DFT results

Calculations on YMg₄Ir intermetallic (Pmma) with r2SCAN yield a V_zz(Ir) of -10.6 ×10²¹ V/m², an electric field gradient asymmetry η at the iridium nucleus of 0.47, an abs(C_Q) for Ir of 208 MHz and a highest-frequency Ir NQR line of 108 MHz. With HSE06 + spin-orbit coupling, we obtain for ordered Sn₀.₅Si₀.₅Se₂ (P-42c) an intrinsic Seebeck coefficient along the a axis at 600 K of -890 μV/K and a c-axis Seebeck coefficient α_c (undoped, T = 600 K) of -821 μV/K. Calculations on an As substitutional on Se in La₄N₂Se₃ (C2/c) (8f position, fractional coordinates 0.12, 0.13, 0.54, synthesis conditions most favouring the defect) with r2SCAN+rVV10 with HSE06 band edges yield a defect formation energy at mid-gap of 1.06 eV. With r2SCAN + spin-orbit coupling, we obtain for TiGeO₄ (P2₁/c) an intrinsic Seebeck coefficient at 900 K of -4 μV/K.